We ran PBEsol+SOC on LaRuSi2 (Cmcm) and found that its density of states within about 0.2 eV of the Fermi energy is 0.476 states/eV per atom.

We ran HSE06 on CaPt2ZnSi (P4/nmm) and found that its density of states within about 0.2 eV of the Fermi energy is 0.334 states/eV per atom, its elastic constant C11 is 136.4 GPa, its elastic constant C12 is 57.07 GPa, its elastic constant C13 is 119.9 GPa, its elastic constant C33 is 170.6 GPa and its elastic constant C44 is 45.06 GPa.

We ran SCAN+rVV10 on CoMg2Zn3 (R-3m) (sheared by +3.6% between the [11-20] and [1-100] axes) and found that its density of states within about 0.2 eV of the Fermi energy is 0.491 states/eV per atom.

We ran HSE06 on VWIn (P3m1) and found that its density of states within about 0.2 eV of the Fermi energy is 0.162 states/eV per atom and its ⟨vF⟩ is 6.413 10⁵ m/s.

We ran BEEF-vdW on SrHg2Ga2 (P4/nmm) (+2% biaxial strain in the (110) plane) (remark: doubtful) and found that its density of states within about 0.2 eV of the Fermi energy is 0.366 states/eV per atom.

When BCCo2Rh2Y4 (I4/mmm) is calculated with HSE06, the density of states within about 0.2 eV of the Fermi energy is 0.335 states/eV per atom, the near-EF spin polarization is 3.82 % and the maximum local spin moment is 1.535 μB.

When S2Ta (R-3m) (-3% [11-20] uniaxial strain, lateral dimensions fixed) is calculated with HSE03, the density of states within about 0.2 eV of the Fermi energy is 0.413 states/eV per atom and the ⟨vF⟩ is 6.197 10⁵ m/s.

We ran PBEsol on Fe2NiPd (P4/mmm) and found that its density of states within about 0.2 eV of the Fermi energy is 0.616 states/eV per atom, its near-EF spin polarization is -47.69 %, its shear modulus (VRH average) is 95.76 GPa, its VRH-averaged elastic modulus E is 248.3 GPa, its elastic constant C11 is 270.4 GPa and its elastic constant C12 is 183.2 GPa.

We ran r²SCAN+rVV10 on B2CrV (Amm2) and found that its density of states within about 0.2 eV of the Fermi energy is 0.523 states/eV per atom and its ⟨vF⟩ is 3.617 10⁵ m/s.

When AlCdMg6 (P4/mmm) (in the unit cell of Mg6InAl) is calculated with LDA, the density of states within about 0.2 eV of the Fermi energy is 0.402 states/eV per atom.

When Ti3STe5 (P3m1) (+1% biaxial strain in the (0001) plane) is calculated with r²SCAN+D3(BJ), the density of states within about 0.2 eV of the Fermi energy is 0.400 states/eV per atom, the elastic strain energy is 1.588 meV/atom and the average in-plane stress (σxx + σyy)/2 (tensile > 0) is 1.018 GPa.

When WPt2SSe5 (P3m1) is calculated with LDA, the density of states within about 0.2 eV of the Fermi energy is 0.147 states/eV per atom.